Simulation summary

Crystal & Symmetry & System & Functional & Remark & Result \\
\hline
D03-ordered Fe3Al & - & Cu_Fe (next to 8 Fe), 1 in 24 & DFT-r2SCAN & - & a-axis length 5.788 angstrom; average nearest-neighbor distance at the 8-coordinate dopant site 2.482 angstrom; atomic volume change ΔΩ/Ω0 0.108 % \\
monoclinic SnGe3STe3 & Pm & P_Te (next to 6 Ge), 1 in 12 & DFT-r2SCAN & - & a-axis length 4.492 angstrom; b lattice parameter 8.158 angstrom; lattice parameter c 6.032 angstrom; average nearest-neighbor distance at the 6-coordinate dopant site 2.904 angstrom; atomic volume change ΔΩ/Ω0 -2.079 % \\
Na5GaGe2 & P21/m & - & DFT-r2SCAN & - & a-axis length 5.587 angstrom; b lattice parameter 9.227 angstrom; lattice parameter c 8.240 angstrom \\
5H-CaAlSi & - & Zr_Ca (site 3 of 3), 1 in 15 & DFT-r2SCAN & - & a-axis length 4.183 angstrom; lattice parameter c 21.51 angstrom; average nearest-neighbor distance at the 12-coordinate dopant site 3.112 angstrom; atomic volume change ΔΩ/Ω0 -2.109 % \\
Ta2NbCN2 & Cm & - & DFT-r2SCAN & - & a-axis length 7.711 angstrom; b lattice parameter 2.981 angstrom; lattice parameter c 11.79 angstrom \\
monoclinic Au4Ag & C2/m & - & DFT-r2SCAN & - & a-axis length 9.160 angstrom; b lattice parameter 4.141 angstrom; lattice parameter c 6.478 angstrom \\
La3AgO6 & P2/m & Lu substituting for La (6-fold site), 1 in 12 & DFT-r2SCAN & - & a-axis length 3.940 angstrom; b lattice parameter 5.731 angstrom; lattice parameter c 6.966 angstrom; average nearest-neighbor distance at the 6-coordinate dopant site 2.276 angstrom; atomic volume change ΔΩ/Ω0 -1.415 % \\
cubic SrTiO3 & Pm-3m & Ir substituting for Sr, 1 in 8 & DFT-HSE06 & doubtful: the cell's symmetry or starting geometry may have kept it from a lower structure & a-axis length 3.887 angstrom; average nearest-neighbor distance at the 12-coordinate dopant site 2.744 angstrom; atomic volume change ΔΩ/Ω0 -0.614 % \\
tetragonal Cd5Hg3Te8 & P-4 & - & DFT-r2SCAN & - & a-axis length 6.562 angstrom; lattice parameter c 13.13 angstrom \\
Ga2AlBAs4 & Cm & C substituting for As (site 1 of 4), 1 in 36 & DFT-r2SCAN & - & a-axis length 12.72 angstrom; b lattice parameter 3.807 angstrom; lattice parameter c 6.694 angstrom; average nearest-neighbor distance at the 4-coordinate dopant site 1.997 angstrom; atomic volume change ΔΩ/Ω0 -1.772 % \\
triclinic In3Al3P4Sb2 & P1 & - & DFT-r2SCAN & - & a-axis length 4.158 angstrom; b lattice parameter 6.850 angstrom; lattice parameter c 11.04 angstrom \\
Al2S2Se & I41md & - & DFT-HSE06 & - & a-axis length 6.867 angstrom; lattice parameter c 10.47 angstrom \\
Mg2CdZn2Se5 & Imm2 & Sb substituting for Se (next to 3 Mg and 1 Zn), 2.86% Sb & DFT-r2SCAN & - & a-axis length 4.121 angstrom; b lattice parameter 20.79 angstrom; lattice parameter c 5.951 angstrom; average nearest-neighbor distance at the 4-coordinate dopant site 2.734 angstrom; atomic volume change ΔΩ/Ω0 0.812 % \\
tetragonal Cs2MnF5 & P4/mmm & Mg_Mn, 1 in 4 & DFT-HSE06 & not the ground state & a-axis length 6.586 angstrom; lattice parameter c 4.156 angstrom; average nearest-neighbor distance at the 4-coordinate dopant site 1.990 angstrom; atomic volume change ΔΩ/Ω0 0.615 % \\
IrSn & P-3m1 & Ti substituting for Sn, 1 in 18 & DFT-r2SCAN & - & a-axis length 3.983 angstrom; lattice parameter c 5.627 angstrom; average nearest-neighbor distance at the 6-coordinate dopant site 2.624 angstrom; atomic volume change ΔΩ/Ω0 -0.466 % \\
monoclinic Mn5Fe7Pd2Ni2 & Pm & - & DFT-PBEsol & doubtful & a-axis length 7.184 angstrom; b lattice parameter 3.508 angstrom; lattice parameter c 8.123 angstrom \\
BaIrGa2 & P63/mmc & Pb substituting for Ga, 1 in 16 & DFT-r2SCAN & - & a-axis length 4.324 angstrom; lattice parameter c 11.86 angstrom; average nearest-neighbor distance at the 6-coordinate dopant site 2.905 angstrom; atomic volume change ΔΩ/Ω0 1.261 % \\
tetragonal RhNi2Al3 & P4/mmm & - & DFT-r2SCAN & - & a-axis length 2.904 angstrom; lattice parameter c 8.726 angstrom \\
Ga2TeS & - & Ge_Ga (next to 1 Ga, 1 S and 2 Te) in a sheet, 1 in 16 & DFT-r2SCAN & - & a-axis length 3.898 angstrom; b lattice parameter 6.640 angstrom; z_max − z_min of the atomic positions 5.197 angstrom; average nearest-neighbor distance at the 4-coordinate dopant site 2.535 angstrom; ΔA_atom/A_atom 1.013 % \\
tetragonal La2Co2GeSi & P4mm & - & DFT-r2SCAN & - & a-axis length 4.146 angstrom; lattice parameter c 7.131 angstrom; calculated density 6.726 g cm⁻³; ⟨dNN⟩ 2.575 angstrom; average distance between La and its 8 nearest neighbours 3.053 angstrom \\
TaRh2 & I41/amd & - & DFT-r2SCAN & - & a-axis length 3.853 angstrom; lattice parameter c 24.07 angstrom; calculated density 14.38 g cm⁻³; ⟨dNN⟩ 2.684 angstrom; shortest interatomic distance 2.661 angstrom \\
Mn2Co4Ga2C & - & (101) film, about 8 Å thick (on the ordered crystal's own axes) & DFT-PBEsol & - & a-axis length 5.276 angstrom; b lattice parameter 8.710 angstrom; ⟨dNN⟩ 2.019 angstrom; z_max − z_min of the atomic positions 6.780 angstrom \\
orthorhombic Si4Ge3Sn & Cmm2 & - & DFT-r2SCAN & - & a-axis length 7.991 angstrom; b lattice parameter 8.021 angstrom; lattice parameter c 5.668 angstrom \\
monoclinic ThIn2PbTe4 & P2/m & Zn_In (site 1 of 2), 1 in 8 & DFT-r2SCAN & - & a-axis length 7.951 angstrom; b lattice parameter 4.548 angstrom; lattice parameter c 8.291 angstrom; average nearest-neighbor distance at the 6-coordinate dopant site 3.402 angstrom; atomic volume change ΔΩ/Ω0 -1.887 % \\
orthorhombic Ta2RuCo5 & Cmmm & Zr_Ta, 1 in 8 & DFT-r2SCAN & - & a-axis length 7.328 angstrom; b lattice parameter 7.332 angstrom; lattice parameter c 3.660 angstrom; average nearest-neighbor distance at the 12-coordinate dopant site 2.632 angstrom; atomic volume change ΔΩ/Ω0 0.790 % \\
orthorhombic GaAlN2 & Pna21 & - & DFT-r2SCAN & - & a-axis length 5.448 angstrom; b lattice parameter 6.286 angstrom; lattice parameter c 5.094 angstrom; calculated density 4.748 g cm⁻³; ⟨dNN⟩ 1.901 angstrom; shortest interatomic distance 1.883 angstrom \\
tetragonal CrPt2Ni & I-4m2 & Fe_Ni, 1 in 8 & DFT-PBEsol & - & a-axis length 3.716 angstrom; lattice parameter c 7.672 angstrom; average nearest-neighbor distance at the 12-coordinate dopant site 2.660 angstrom; atomic volume change ΔΩ/Ω0 0.298 % \\
tetragonal ScFe2Pt9 & P4/mmm & Co_Pt (site 4 of 4), 2.78% Co & DFT-r2SCAN & not the ground state & a-axis length 3.916 angstrom; lattice parameter c 11.74 angstrom; average nearest-neighbor distance at the 12-coordinate dopant site 2.739 angstrom; atomic volume change ΔΩ/Ω0 -0.422 % \\
rhombohedral LiSbF6 & R-3 & Zn_Li, 1 in 4 & DFT-r2SCAN & doubtful & a-axis length 5.130 angstrom; lattice parameter c 13.79 angstrom; average nearest-neighbor distance at the 6-coordinate dopant site 2.025 angstrom \\
MgRh3B & Amm2 & - & DFT-r2SCAN & - & a-axis length 2.889 angstrom; b lattice parameter 5.601 angstrom; lattice parameter c 8.164 angstrom \\
tetragonal NbRuCu & I4mm & Ta_Nb, 1 in 9 & DFT-r2SCAN & - & a-axis length 3.244 angstrom; lattice parameter c 8.286 angstrom; average nearest-neighbor distance at the 10-coordinate dopant site 2.690 angstrom; atomic volume change ΔΩ/Ω0 -0.044 % \\
Ca8AuBi5 & I-4 & - & DFT-r2SCAN & - & a-axis length 9.585 angstrom; lattice parameter c 9.605 angstrom \\